Calculated properties

formula & space group & case & theory & plasma energy of the free electrons [eV] \\
\hline
HgLi4 & #87 & - & r2SCAN, from the optical spectrum & 6.17 \\
PdMgP & #189 & - & r2SCAN, from the optical spectrum & 3.79 \\
HgMg2Ca2 & #139 & - & r2SCAN, from the optical spectrum & 5.51 \\
NiHg2In2 & Pn-3m & - & r2SCAN, from the optical spectrum & 6.29 \\
MAX-phase GaTi2N & - & - & r2SCAN, from the optical spectrum & 3.77 \\
LiMgPd & P4/nmm & - & r2SCAN, from the optical spectrum & 6.66 \\
Nb5Sb4 & I4/m & - & r2SCAN, from the optical spectrum & 2.72 \\
Y2SbS & R-3m & - & r2SCAN, from the optical spectrum & 4.08 \\
SrCu2Ga & R-3m & wavelength: 633, thickness: 10 & r2SCAN+rVV10, from the optical spectrum & 5.91 \\
Cd2Pd2Ba & #139 & - & r2SCAN, from the optical spectrum & 4.37 \\
CuSrSi & #198 & - & r2SCAN, from the optical spectrum & 1.55 \\
BaRu2Sb2 & I4/mmm & wavelength: 633, thickness: 10 & PBEsol, from the optical spectrum & 2.97 \\
Pd2ZrLi & #123 & - & r2SCAN, from the optical spectrum & 4.51 \\
CaPd2P2 & I4/mmm & - & r2SCAN, from the optical spectrum & 5.08 \\
Be4CaKAs4 & #65 & - & r2SCAN, from the optical spectrum & 3.72 \\
ZrTe3 & #11 & - & r2SCAN+D4, from the optical spectrum & 3.12 \\
ZrLiS2 & #166 & - & r2SCAN, from the optical spectrum & 4.25 \\
Bi2Sb & #164 & - & r2SCAN, from the optical spectrum & 10.81 \\
ThCa2S3 & #164 & - & r2SCAN, from the optical spectrum & 2.72 \\
InAu2Zr2 & #127 & - & r2SCAN, from the optical spectrum & 3.44 \\
In3HgPd4 & #123 & wavelength: 800, thickness: 10 & PBEsol, from the optical spectrum & 6.92 \\
Sn2Cd7Li11As8 & #115 & - & r2SCAN+rVV10, from the optical spectrum & 2.31 \\
AlMo2ScC2 MAX phase & - & - & r2SCAN, from the optical spectrum & 2.83 \\
PbBa2TlO6 & #148 & wavelength: 633, thickness: 200 & PBEsol, from the optical spectrum & 2.35 \\